Computed values

crystal	space group	system	theory	remark	result
CaBiBS4	C2/m	sheet, 1 layer	LDA	doubtful: it includes the strain energy of another functional's geometry	ΔHf -0.89 eV atom⁻¹
AuClF	C2/c	-	rVV10	-	near-Fermi-level density of states (DOS, window half-width ≈ 0.4 eV) 0.449 states/eV per atom; energy relative to the composition-weighted average of AuF₂ and AuCl₂ in their Cmce forms -3.575 meV per atom
TiTaMo2	P4mm	(110) surface, 6.7 Å film	HSE06	-	near-Fermi-level density of states (DOS, window half-width ≈ 0.2 eV) 0.935 states/eV per atom
melilite-type Ba₂CuGe₂O₇	-	-	HSE06	doubtful	calculated largest energy gap near the Fermi level 3.644 eV
CaNi₄Ga₈	C2/m	zinc substituting for nickel, 1/8 substitution	r2SCAN+rVV10	doubtful: it includes the strain energy of another functional's geometry	substitutional energy 1.04 eV
CoPt₅Ni₄(110) surface	P4/mmm	thickness t = 7.6 Å	PBEsol	-	net magnetic moment μ 0.62 μB/atom
dihafnium nitride(001) surface	Pnnm	thickness t = 8.0 Å	SevenNet-0 (machine-learned potential)	-	specific surface energy 1.76 J/m^2
Ta₆V₂Pd	Immm	-	PET-OMat-S (machine-learned potential)	-	ΔHf -0.07 eV atom⁻¹